DFT results

We ran DFT (PBE) on InHgAsS3 [Cc, no. 9] and found that its hole mass (harmonic mean over directions) is 0.592 m_e.
We ran GLLB-SC on gallium aluminum arsenide (GaAl5As6) [Cm, no. 8] and found that its hole mass (harmonic mean over directions) is 0.254 m_e.
When B1 CsF is calculated with DFT (PBEsol), the hole mass (harmonic mean over directions) is 1.812 m_e.
We ran PW91 on AlGaB2N4 [Amm2] (+2% uniaxial strain along [001], other dimensions held) and found that its hole mass (harmonic mean over directions) is 0.631 m_e.
We ran DFT (PBE) on lanthanum yttrium lutetium oxide (La2Y3LuO9) [Cm, no. 8] (-3% biaxial strain in the (100) plane, other dimensions held) (remark: doubtful) and found that its hole mass (harmonic mean over directions) is 3.997 m_e.
We ran DFT (PBE) on brownmillerite Sr2In2O5 [Ima2, no. 46] (+1.6% uniaxial strain along [100]) (remark: doubtful) and found that its hole mass (harmonic mean over directions) is 0.773 m_e.
When zirconium titanium oxide (ZrTiO4) [Cmmm, no. 65] (+1% biaxial strain in the (001) plane, other dimensions held) is calculated with vdW-DF-C09, the hole mass (harmonic mean over directions) is 2.032 m_e.
We ran r2SCAN meta-GGA on Li2BiNbO6 [R-3] (-0.5% biaxial strain in the (0001) plane) and found that its hole mass (harmonic mean over directions) is 1.990 m_e.
When SiGe [Cm] (-0.8% uniaxial strain along [010]) is calculated with GFN1-xTB (tight binding) (remark: doubtful: the gap is so narrow that the bands may be inverted), the hole mass (harmonic mean over directions) is 0.176 m_e.
When magnesium gallium aluminum oxide (Mg2GaAl3O8) [C2/m, no. 12] (-2.4% biaxial strain in the (100) plane) is calculated with DFT (PBE) (remark: doubtful), the hole mass (harmonic mean over directions) is 1.642 m_e.
When LaLuSi2O7 [C2] (+6.75% shear strain between [100] and [010]) is calculated with DFT (PBEsol) (remark: doubtful), the hole mass (harmonic mean over directions) is 1.969 m_e.
When gallium aluminum oxide (Ga3AlO6) [Cm, no. 8] (-0.5% biaxial strain in the (100) plane) is calculated with RPBE, the hole mass (harmonic mean over directions) is 3.457 m_e.